First-principles data

Zn3Pb2S2Se3 (space group Imm2); WC (remark: doubtful: the gap is so narrow that the bands may be inverted); directional harmonic mean hole mass ⟨1/m_h*⟩⁻¹ 0.426 mₑ
InCuRbF6 (space group P-31c); DFT-PBEsol; net magnetic moment μ 0.11 μB/atom
IrSnS4 (space group P2/m); HSE06+D3(BJ); average volume per atom 18.0 Å^3/atom
Mn2MgSSe2 (space group Imm2), keeping the MgZn2SSe2 lattice; DFT-PBEsol; v_L (polycrystal) 4.356 km s⁻¹; shear sound speed (polycrystalline) 1.575 km s⁻¹; Debye characteristic temperature from elastic data 188.9 K
Cd12Ta (space group Im-3); AM05; electronic DOS in a window of about ±0.4 eV centered on the Fermi energy 0.418 states/eV per atom
In2Ba3O6 (space group I4/mmm), +1.5% [100] uniaxial strain, lateral dimensions fixed; DFT-PBEsol; directional harmonic mean hole mass ⟨1/m_h*⟩⁻¹ 0.955 mₑ; strain energy per atom 1.432 meV atom⁻¹; tension-positive uniaxial stress 2.091 GPa
C8H9NOS (space group P-1), pressurized to 4.5 GPa; rVV10 (remark: doubtful); electron effective mass 3.05 mₑ
Ni3Co4 (space group I4/mmm); DFT-PBEsol; heat of formation 0.00 eV/atom
VCr2CdO6 (space group R3); DFT-r2SCAN; heat of formation -2.20 eV/atom
Hg2Cd2MgSe5 (space group C2221); DFT-PBEsol (remark: doubtful: it relaxed to a cell whose proportions differ from the given one's by over 8%); average volume per atom 28.1 Å^3/atom
TiNi4Ga3 (space group I4/mmm); MACE-MPA-0 (machine-learned potential); K_0 158 GPa
Zn4SeTe3 (space group Cmmm); DFT-r2SCAN; heat of formation -0.28 eV/atom
CH3SiNO (space group Pnma), keeping the CH3GeNO lattice; r²SCAN+rVV10; calculated minimum direct band gap 6.194 eV
pyrite-type silica; SOGGA11; calculated band gap 4.99 eV; vs measured: SiO2 (amorphous): band gap 8.8 eV (photoconductivity threshold taken as the gap)
Zn6PtNiRh4 (space group I4/mmm); DFT-PBEsol; average volume per atom 13.1 Å^3/atom
C10H4Br4N2 (space group Cc), pressurized to 4 GPa; HSE06+D3(BJ); calculated minimum direct band gap 3.970 eV